Calculated properties

amorphous Si₃N₄ with 4.3 NH₂ and 4.3 NH per 100 Å² of surface, reaction N-H* + Hf(NMe2)4 → N-Hf(NMe2)3* + HNMe2 (Hf(NMe2)4 = tetrakis(dimethylamido)hafnium) at a full inhibitor layer of benzotriazole (bound by benzotriazole + NH2* → C6H4N3* + NH3; 3.4 per nm²), 1.16 nm² cell, gas at 10 Pa; transition-state theory on rev-vdW-DF2//r²SCAN+rVV10 (remark: not checked against measurements; from a constrained structure, not a true saddle; its edge-sharing tetrahedra may be unusually reactive; one patch of a glass that a learned potential made; the slab has a lower form; with estimated vibrations); common logarithm of the forward reaction rate coefficient (per second, from the adsorbed state) at 250 °C -32.4
H at an interstitial site in amorphous In-Ga-Zn oxide (In:Ga:Zn = 5:1:6 at. ratio), 162-atom sample no. 7, Fermi level at the conduction band minimum, against ½H2; HISS (remark: a learned potential made the glass; the activation energy is too high, to judge by measurements); E_f + Em (lowest formation energy, long-range migration barrier), q = +1 0.33 eV
MoO₂Cl₂* → MoOCl₂* + O* on Mo(110) precovered with 7.1 NH/nm², 1.12 nm² cell; harmonic transition-state theory on r²SCAN+rVV10//rev-vdW-DF2 (remark: the same calculation in rev-vdW-DF2 missed its lab check on clean surfaces' barriers; the layer has a lower arrangement that the search missed; the layer rearranges into a higher form than its reference, and a lower one may exist; the search may have missed a lower arrangement of the layer; may be too fast, as any rise to the separated fragments isn't counted); log10 of the reactive sticking coefficient at 300 °C, neglecting site blocking by the layer 0.0
freestanding (101)-oriented tetragonal Hf₀.₅Zr₀.₅O₂ (P42/nmc) thin film with a thickness of 4 cation layers, indexed on a 3.6 × 3.6 × 5.2 Å cell, Hf and Zr in alternate planes, bare; r²SCAN+rVV10 (remark: not checked against measurements); average bond length of 3-fold coordinated O at the surface with the lower vacuum level 2.23 Å; mean Bader charge on O atoms coordinated by 3 cations on the lower-vacuum-level face -1.34 e; average bond length of 4-fold coordinated O at the surface with the lower vacuum level 2.20 Å; mean Bader charge on O atoms coordinated by 4 cations on the lower-vacuum-level face -1.33 e
monoclinic HfO2(010) between Pt(111) electrodes, Hf atom (bonded to 7 O at 2.00 to 2.27 Å; 5.2 Å into the monoclinic HfO2(010) from the electrode's outer plane) in a stack; r²SCAN ΔSCF (remark: atoms' shifts narrowly missed their lab check; one small model of the interface; the shift's zero is unsure by a few tenths of an eV; the frozen core made Hf's shifts 21% too large in test molecules); Hf 4f peak shift towards higher binding energy from the average position in monoclinic HfO₂(010) at 3 to 5.5 Å from the metal surface -0.02 eV
NiAl in Pm3̄m, #221, Ti(Ni) center, rich limits set by the pure elements or spontaneous vacancies, ignoring other compounds; PBEsol on r²SCAN geometries (remark: not checked against measurements); heat of solution of bulk titanium at the Ni-rich limit 1.94 eV; heat of solution of bulk titanium at the Al-rich limit 0.83 eV
monoclinic HfO₂ in P2₁/c, #14, Wᵢ center, charge -3, spin 1/2, about C1 symmetry, nucleus: W with 4 O at 2.09 to 2.23 Å and 6 Hf at 2.57 to 2.75 Å, part of the defect and with the most spin; DD-PBE0 on HSE06 geometries (remark: transition-metal guests' couplings missed their lab check; this charge is never the stable one; much of the isotropic part may be the PAW potential's error; the PAW potential made test molecules' isotropic parts too large; the orbital term is left out, and may be large; the isotropic part lacks core polarization); isotropic component of the ¹⁸³W hyperfine interaction 352 MHz
the gas-phase reaction [IrCl(CO)2]2 → 2 IrCl(CO)2; CCSD(T)//PBE0-D3(BJ) (remark: not checked against measurements); dissociation enthalpy ΔH at 298 K 232.5 kJ/mol
Cu at the Σ13 (31-40)[0001] symmetric tilt grain boundary in hcp Ru, one solute atom per 0.83 nm²; DFT-PBEsol (remark: the same calculation in r2SCAN missed its lab check); ΔE_seg for the most stable segregation site, bulk Ru substitutional reference (negative = attractive) -0.78 eV
pre-reaction complex of the gas-phase protolysis TiF₄ + H₂O₂ → Ti(OOH)F₃ + HF, singlet; r²SCAN-D4//ωB97X-D3(BJ) (remark: not checked against measurements); H(298 K) − ΣH(free reactants, 298 K) -49.2 kJ/mol
IrGe4 in P3121, r2SCAN structure; LAK; areal ballistic conductance for transport normal to the (0001) plane 0.246 ×10¹⁵ S/m²; areal ballistic conductance for transport normal to the (101̄0) plane 0.0900 ×10¹⁵ S/m²; areal ballistic conductance for transport normal to the (112̄0) plane 0.0884 ×10¹⁵ S/m²; areal ballistic conductance for transport normal to the (101̄1) plane 0.158 ×10¹⁵ S/m²
bare TiN(100) surface relative to an amorphous Si₃N₄ surface with NH₂ and NH densities of 4.3 and 4.3 nm⁻², initial uptake of RuO4 after the inhibitor isopropanol (100 Pa; a full layer wherever it stays), precursor at 10 Pa; transition-state theory on optB88-vdW//r²SCAN+rVV10 (no better than guessing on published processes) (remark: r2SCAN+rVV10 missed its lab check on sticking probabilities; first steps on ideal surfaces, not a film's selectivity; one patch of a glass that a learned potential made; the limits are for a further step that takes 1 s or no time; the slab has a lower form; this approach missed its lab check on selectivity; uptake on Si3N4 is rough; uptake on TiN(100) is rough); lower-bound log₁₀ uptake-rate ratio, TiN(100)/Si₃N₄, at 350 °C 6.7; upper end of the estimated range of log10 of the TiN(100)-to-Si₃N₄ uptake rate ratio at 350 °C 8.4
AlMe2(OiPr) adsorbed on amorphous SiO2 with 4.1 Si-CH3 per nm², coverage 0.69 per nm², intact; r²SCAN+rVV10 (remark: not checked against measurements; one small patch, and a learned potential made the glass; counts from the monomer, though the vapour can be largely dimers); E_slab+ads − E_slab − E_ads,free -1.36 eV
dissociative ionization of gaseous ClOF into ClO + F⁺ + 2 e⁻ by electron impact; PBE0-D3(BJ)//ωB97X-D3(BJ) (remark: not checked against measurements); thermochemical onset at 0 K 18.94 eV
self-trapped holes (a peroxide at charge +2) in amorphous InGaZnO4, on atoms within a few Å of an O site at the top of the valence band, originally bonded to Zn at 1.97 Å, Ga at 1.99 Å, In at 2.13 Å, Zn at 2.16 Å, Fermi level at the conduction band minimum, against the perfect film; DFT-HSE06 (remark: a learned potential made the glass; not checked against measurements, and a related check on crystals missed; a single hole may be bound too weakly; one site in one model); formation energy of the defect in the +1 charge state 2.18 eV
decomposition CH₃CH(O)CH₂NC* → CH₂CH(O)CH₂NC* + H* over Ni-terminated δ-Ni₂Si(100), indexed with b < a < c; harmonic transition-state theory on optB88-vdW//rev-vdW-DF2 (remark: the same calculation in rev-vdW-DF2 missed its lab check on barriers); log10 of the forward rate constant in s⁻¹ at 200 °C 3.3; log10 of the forward rate constant in s⁻¹ at 300 °C 5.0; log10 of the forward rate constant in s⁻¹ at 400 °C 6.3; log₁₀(k_−1/s⁻¹), reverse step, per site with θ = 1 for each reacting adsorbate, T = 300 °C 9.2